CCSD(T)//ωB97X-D3(BJ) gives the gas-phase dissociative ionization e⁻ + GeH3(NMe2) → GeH3 + NMe2⁺ (rearranged) + 2 e⁻ (remark: not checked against measurements) a minimum energy thermochemically required for the reaction at 0 K of 8.82 eV.
r²SCAN-D4//ωB97X-D3(BJ) gives the gas-phase dissociative electron attachment e⁻ + ZrCl3(hmds) → ZrCl2(hmds) + Cl⁻ (hmds: bis(trimethylsilyl)amido) (remark: not checked against measurements) a minimum energy thermochemically required for the reaction at 0 K of 1.43 eV.
B2GP-PLYP-D3(BJ)//ωB97X-D3(BJ) predicts that the gas-phase dissociative ionization e⁻ + Y(NH2)(OEt)2 → Y(NH2)(OEt)⁺ + OEt + 2 e⁻ (remark: not checked against measurements; a structure keeps a stray imaginary mode) has a minimum energy thermochemically required for the reaction at 0 K of 10.25 eV.
PBE0-D3(BJ)//ωB97X-D3(BJ) gives the gas-phase dissociative electron attachment e⁻ + Ti(OMe)4(SMe2) → Ti(OMe)4⁻ + Me2S (remark: not checked against measurements) a minimum energy thermochemically required for the reaction at 0 K of -0.01 eV.
CCSD(T)//ωB97X-D3(BJ) predicts that the gas-phase dissociative ionization e⁻ + Ti(allyl)Cl3 → Ti(allyl)Cl2 + Cl⁺ + 2 e⁻ (remark: not checked against measurements; some of this molecule's thresholds have a large triples correction) has a minimum energy thermochemically required for the reaction at 0 K of 16.51 eV.
PBE0-D3(BJ)//ωB97X-D3(BJ) gives the gas-phase dissociative ionization e⁻ + SiH2(SMe) → SiH2 + SMe⁺ (rearranged) + 2 e⁻ (remark: not checked against measurements) a minimum energy thermochemically required for the reaction at 0 K of 10.92 eV.
ωB97M-V//ωB97X-D3(BJ) predicts that the gas-phase ion-pair formation e⁻ + Ti(NMe2)2(OH) → Ti(NMe2)(OH)⁻ + NMe2⁺ (rearranged) + e⁻ (remark: not checked against measurements) has a minimum energy thermochemically required for the reaction at 0 K of 8.84 eV.
B2GP-PLYP-D3(BJ)//ωB97X-D3(BJ) gives the gas-phase dissociative electron attachment e⁻ + VEt3(OH) → VEt3 + OH⁻ (remark: not checked against measurements) a minimum energy thermochemically required for the reaction at 0 K of 2.79 eV.
B2GP-PLYP-D3(BJ)//ωB97X-D3(BJ) gives the gas-phase dissociative ionization e⁻ + PtF(acac) → Pt(acac)⁺ + F + 2 e⁻ (acac: acetylacetonato) (remark: not checked against measurements) a minimum energy thermochemically required for the reaction at 0 K of 11.39 eV.
r²SCAN-D4//ωB97X-D3(BJ) gives the gas-phase ion-pair formation e⁻ + CoEt(CO)4 → CoEt(CO)3⁻ (rearranged) + CO⁺ + e⁻ (remark: not checked against measurements; the double hybrid and the other functionals disagree) a minimum energy thermochemically required for the reaction at 0 K of 13.49 eV.
CCSD(T)//ωB97X-D3(BJ) predicts that the gas-phase dissociative ionization e⁻ + HfCp(OH)2 → Hf(OH)2 + Cp⁺ + 2 e⁻ (remark: not checked against measurements) has a minimum energy thermochemically required for the reaction at 0 K of 12.51 eV.
PBE0-D3(BJ)//ωB97X-D3(BJ) gives the gas-phase dissociative ionization e⁻ + Cr(CO)5(NCMe) → Cr(CO)4(NCMe)⁺ + CO + 2 e⁻ (NCMe: acetonitrile) (remark: not checked against measurements; the double hybrid and the other functionals disagree; a ground state's spin is unsure) a minimum energy thermochemically required for the reaction at 0 K of 8.35 eV.
B2GP-PLYP-D3(BJ)//ωB97X-D3(BJ) gives the gas-phase ion-pair formation e⁻ + Cr(CO)5(PH3) → Cr(CO)5⁻ + PH3⁺ + e⁻ (remark: not checked against measurements; spin-contaminated) a minimum energy thermochemically required for the reaction at 0 K of 9.80 eV.
r²SCAN-D4//ωB97X-D3(BJ) predicts that the gas-phase dissociative ionization e⁻ + P(NH2)(NHtBu)2 → P(NH2)(NHtBu)⁺ + NHtBu + 2 e⁻ (remark: not checked against measurements) has a minimum energy thermochemically required for the reaction at 0 K of 8.53 eV.
r²SCAN-D4//ωB97X-D3(BJ) gives the gas-phase dissociative ionization e⁻ + Nb(O)HEt2 → Nb(O)HEt⁺ + C2H5 + 2 e⁻ (remark: not checked against measurements) a minimum energy thermochemically required for the reaction at 0 K of 9.74 eV.
PBE0-D3(BJ)//ωB97X-D3(BJ) predicts that the gas-phase dissociative ionization e⁻ + Hf(NHMe)(NMe2)3 → Hf(NHMe)(NMe2)2 + NMe2⁺ (rearranged) + 2 e⁻ (remark: not checked against measurements) has a minimum energy thermochemically required for the reaction at 0 K of 9.79 eV.